DFT results

Task: estimate the HSE result for a SrZnOTe(112̄0) slab (#186) (film thickness 8.3 Å).
Answer: theoretical bandgap 3.34 eV

Q: What does HSE give for the (101̄0) face of Mo₂C (dimolybdenum carbide) (#162) (film thickness 18.0 Å)?
A: The theoretical bandgap is 0.00 eV.
Experiment gives bulk Mo2C (phase not stated) a band gap of 0 eV (a metal, no gap).

Q: What does HISS give for lithium azide (LiN₃) (#12)?
A: The theoretical bandgap is 5.58 eV.

Task: estimate the HSEsol result for the (001) face of K₂UO₄ (potassium uranate) (#139) (film thickness 6.6 Å).
Answer: theoretical bandgap 4.01 eV

Task: estimate the HSE result for the (11-20) surface of KNaCu2Te2 (P-3m1) (8.8 Å film).
Answer: theoretical bandgap 2.42 eV

Task: estimate the r2SCAN+D3(BJ)-ATM result for a TiAu₃Zn₂(110) slab (#123) (film thickness 10.8 Å).
Answer: theoretical bandgap 0.00 eV

Q: What does evGW0@PBEsol give for a Rb₂PdH₂(001) slab (#139) (film thickness 6.3 Å) (remark: doubtful)?
A: The theoretical bandgap is 2.47 eV.

Q: What does PBEsol+D3 give for a two-dimensional crystal of AsSeCl (#12) (2 ML)?
A: The theoretical bandgap is 1.16 eV.

Task: estimate the r²SCAN result for Co₂NiPt₇Pd₂ (#107).
Answer: theoretical bandgap 0.00 eV

Q: What does MS-PBEl give for RhCo3 (P63/mmc)?
A: The theoretical bandgap is 0.00 eV.

Q: What does r²SCAN give for a sheet of NbS2 (R3m) (4 layers)?
A: The theoretical bandgap is 0.00 eV.
In experiments on bulk NbS2 (phase not stated), the band gap is 0 eV (a metal, no gap).

Q: What does PBE0@PBE give for a cubic cadmium selenide(110) slab (#216) (film thickness 10.8 Å)?
A: The theoretical bandgap is 2.69 eV.
In experiments on bulk CdSe (zincblende, F-43m), the band gap is 1.7 eV (300 K).